8H-SiC (P63mc) by r2SCAN with spin–orbit coupling -> valence spin splitting 0.00 meV, conduction spin splitting 0.00 meV
PaCu2Sn (P63/mmc) by DFT (r2SCAN) -> interband ε2 (0.5 eV) 56, interband ε2 (0.75 eV) 35, interband ε2 (1 eV) 29, interband ε2 (1.25 eV) 30, interband ε2 (1.5 eV) 32, interband ε2 (2 eV) 21
intermetallic Pd4Pt (I4/m, no. 87) by DFT (r2SCAN) -> mean Bader charge (Pd) 0.05 e, mean Bader charge (Pt) -0.20 e
MnB2S4O16 (P21/c) by r2SCAN+U -> calculated least direct gap 5.63 eV
intermetallic CrCuAu6 (P4/mmm, no. 123) by DFT (r2SCAN) -> site moments (Cr) 3.88 μB
Co5O8 (cobalt oxide) (C2, no. 5) by r2SCAN+U -> bulk modulus 168 GPa
intermetallic YCu2Zn10 (Fmmm, no. 69) by DFT (r2SCAN) -> resistivity times mean free path along worst axis 15.3 ×10⁻¹⁶ Ω m²
intermetallic MgHf3Zn4 (Pmmm, no. 47) by DFT (r2SCAN) -> interband ε2 (3 eV) 14, interband ε2 (5 eV) 7.6